hydroxylated α-cristobalite SiO2(101) with 4.9 single silanols per nm², reaction O-Hf(OMe)3* + H2O + H2O → O-Hf(OH)(OMe)2* + MeOH + H2O (co-reactant's ligand exchange; following O-H* + Hf(OMe)4 → O-Hf(OMe)3* + MeOH; the grafted Hf is bonded to one O and one OH of the surface), surface cell area 1.63 nm² | r2SCAN+rVV10 | TS bond distance H-O, shorter of the two bonds formed in the reaction: 1.14 angstrom | distance between H and O at the transition state, the longer of two bonds the reaction forms: 1.30 angstrom | TS distance between the Hf and O atoms that become bonded: 2.20 angstrom | R(O-H) in the transition-state geometry, shorter of the two bonds broken: 1.13 angstrom | TS bond length of the longer of the two O–H bonds that are cleaved: 1.28 angstrom | d(Hf–O) at the TS (bond cleaved): 2.17 angstrom
amorphous Al2O3 with 7.2 OH per 100 Å² of surface, reaction C6H15OSi* + H* → C6H16OSi at a full inhibitor layer of butyl(dimethylamino)dimethylsilane (bound by SiMe2(nBu)(NMe2) + H* → SiC6H15* + C2H7N; 2.7 per nm²), 1.11 nm² surface unit cell | r2SCAN+rVV10 (remark: one patch of a glass that a learned potential made; the slab has a lower form) | H–O separation at the saddle point for the bond that forms: 1.19 angstrom | d_TS(O–H) of the bond cleaved in the reaction: 1.25 angstrom | d_TS(O–Al) of the bond cleaved in the reaction: 1.93 angstrom | lower bound on the imaginary frequency of the transition state: 871 cm-1 | zero-point correction to the energy barrier (ΔZPE‡): -0.11 eV